Simulation summary

crystal & symmetry & functional & result & experiment \\
\hline
Ga$_5$P$_2$AsSb$_2$ & I$\bar{4}$m2, tetragonal & PBEsol & Hill shear modulus 39.74 GPa; Hill-averaged Young's modulus 99.29 GPa; c$_{11}$ 127.6 GPa; c$_{12}$ 23.61 GPa; c$_{13}$ 47.18 GPa & - \\
anatase (titanium(IV) oxide) & - & PBEsol & Hill shear modulus 57.22 GPa; Hill-averaged Young's modulus 156.0 GPa; c$_{11}$ 357.5 GPa; c$_{12}$ 153.2 GPa; c$_{13}$ 148.8 GPa; c$_{33}$ 192.6 GPa & TiO2 (rutile, P42/mnm): shear modulus = 112.04 GPa (single crystal, 298 K, Hill average from single-crystal constants, ultrasonic pulse); TiO2 (tetragonal): Young's modulus = 280 GPa \\
Na$_2$TlInF$_6$ & R3, rhombohedral & PBEsol & Hill shear modulus 12.54 GPa; Hill-averaged Young's modulus 33.39 GPa; c$_{11}$ 54.54 GPa; c$_{12}$ 28.75 GPa; c$_{13}$ 22.89 GPa & - \\
CuAgSn & P4/nmm, tetragonal & PET-OMat-S (machine-learned potential) & Hill shear modulus 11.73 GPa; Hill-averaged Young's modulus 33.25 GPa; c$_{11}$ 104.0 GPa; c$_{12}$ 43.75 GPa; c$_{13}$ 51.35 GPa; c$_{33}$ 106.6 GPa & - \\